Simulation summary

[DFT (LDA)] rhombohedral GaAlAsBi (R3m): mean density of states in a window of roughly ±0.2 eV centred on EF = 0.100 states/eV per atom
[DFT-PBEsol] hexagonal WZrC₂(11-20) surface (P-6m2), 6.2 Å slab: mean density of states in a window of roughly ±0.2 eV centred on EF = 0.572 states/eV per atom
[DFT-PBE] B2 FeCo(110) surface (Pm-3m), 6.0 Å slab: mean density of states in a window of roughly ±0.2 eV centred on EF = 0.788 states/eV per atom, spin polarisation of the electronic states near the Fermi level = -53.11 %, maximum spin magnetic moment on a single atom = 2.869 μB
[DFT-r2SCAN] tetragonal Nb₅CN₄ (I4/m): mean density of states in a window of roughly ±0.2 eV centred on EF = 0.367 states/eV per atom
[DFT-PBEsol] PdNiAgIn2 (P3m1): mean density of states in a window of roughly ±0.2 eV centred on EF = 0.517 states/eV per atom
[DFT-PBE] orthorhombic Ta₂HfV₂C₅(010) surface (Immm), 4.4 Å slab: mean density of states in a window of roughly ±0.2 eV centred on EF = 0.356 states/eV per atom
[DFT-PBE] trigonal TaGeSi (P3₂12): mean density of states in a window of roughly ±0.2 eV centred on EF = 0.351 states/eV per atom
[rev-vdW-DF2] Ti3CN2 (Cmmm), (010) surface, 6.4 Å film: mean density of states in a window of roughly ±0.2 eV centred on EF = 0.280 states/eV per atom
[rev-vdW-DF2] Sn2CuO3 (P4/nmm), sheet, 1 layer: mean density of states in a window of roughly ±0.2 eV centred on EF = 0.186 states/eV per atom
[DFT-PBE] face-centered cubic Au(111) surface, 12.0 Å slab: mean density of states in a window of roughly ±0.2 eV centred on EF = 0.311 states/eV per atom
[DFT-r2SCAN] TiCo2Hg (Fm-3m), (110) surface, 8.6 Å film: mean density of states in a window of roughly ±0.2 eV centred on EF = 0.896 states/eV per atom
[DFT-PBEsol] monoclinic TiGeSi(001) surface (C2/c), 6.5 Å slab: mean density of states in a window of roughly ±0.2 eV centred on EF = 0.971 states/eV per atom
[DFT-r2SCAN] IrCu (R-3m), (11-20) surface, 6.7 Å film: mean density of states in a window of roughly ±0.2 eV centred on EF = 1.266 states/eV per atom
[DFT-PBEsol] cubic Rh₂LiAs(110) surface (Fm-3m), 6.2 Å slab: mean density of states in a window of roughly ±0.2 eV centred on EF = 0.432 states/eV per atom
[DFT-PBE] NiSb2 (Pnnm), (010) surface, 15.9 Å film: mean density of states in a window of roughly ±0.2 eV centred on EF = 0.506 states/eV per atom
[DFT-PBE] monoclinic Hf₂P₃I₃ (Pm), free-standing 2D crystal, layer count 2 (remark: doubtful: differences from other cells or methods may come from unequal k-meshes, smearings or other settings): mean density of states in a window of roughly ±0.2 eV centred on EF = 0.214 states/eV per atom
[DFT (LDA)] TaN, (10-10)-cut slab, approximately 7 Å thick, with V on the outermost Ta sites: mean density of states in a window of roughly ±0.2 eV centred on EF = 0.586 states/eV per atom
[DFT-PBEsol] tetragonal Al₂AgCo(110) surface (P4mm), 4.5 Å slab: mean density of states in a window of roughly ±0.2 eV centred on EF = 0.821 states/eV per atom, maximum spin magnetic moment on a single atom = 0.000 μB
[DFT-PBE] Pd, (001)-cut slab, approximately 14 Å thick, with Pt on the outermost Pd sites: mean density of states in a window of roughly ±0.2 eV centred on EF = 2.224 states/eV per atom
[DFT (LDA)] 1T-TiTe₂ (P-3m1), free-standing 2D crystal, layer count 2: mean density of states in a window of roughly ±0.2 eV centred on EF = 0.445 states/eV per atom
[DFT (LDA)] α-MoGe₂(100) surface, 12.6 Å slab: mean density of states in a window of roughly ±0.2 eV centred on EF = 0.491 states/eV per atom
[DFT-PBEsol] orthorhombic Cu₃Co₂(001) surface (Immm), 12.6 Å slab: mean density of states in a window of roughly ±0.2 eV centred on EF = 1.084 states/eV per atom, spin polarisation of the electronic states near the Fermi level = -64.97 %, maximum spin magnetic moment on a single atom = 1.745 μB
[WC] InPd₂Sb, (100)-cut slab, thickness ≈ 8 Å, indices referred to the ordered cell, Au substituted for the outermost In: mean density of states in a window of roughly ±0.2 eV centred on EF = 0.607 states/eV per atom
[PBE+D3(BJ)] HfTaSSe3 (Cm), sheet, 1 layer: mean density of states in a window of roughly ±0.2 eV centred on EF = 0.342 states/eV per atom